First-principles data

According to DFT-HSE06, a Mg_Hf-v_O pair in m-HfO2 (charge -1, spin 1/2, on the O site with 3 Hf at a mean 2.08 Å, about C1 symmetry, nucleus: Hf with 7 O at 2.05 to 2.25 Å, 3.38 Å from the atom with the most spin) (remark: hardly checked against measurements for such a metal; the orbital term is left out, and may be large; the isotropic part lacks core polarization) has a ¹⁷⁷Hf isotropic hyperfine parameter a_iso of 20.2 MHz and an axial part (A∥ − A_iso)/2 of the ¹⁷⁷Hf hyperfine tensor of 0.48 MHz.